First-principles data

crystal; system; theory; remark; IIR per cell (E ⊥ surface) [km/mol]
α-cristobalite SiO2(101) with 4.9 single silanols per nm²; "band of the bend of OH bonded to Hf and Zr (the higher in wavenumber of 2 such; one mode per cell) at the reacting site after the step Hf-O-H* + ZrCl4 → Hf-O-ZrCl3* + HCl (earlier: HfCl4 binds at O-H and loses Cl as HCl, then H2O replaces the grafted group's Cl with OH, releasing HCl (three times)), 1.6 nm² cell"; r²SCAN+rVV10; "not checked against measurements; the product may have lower forms"; 44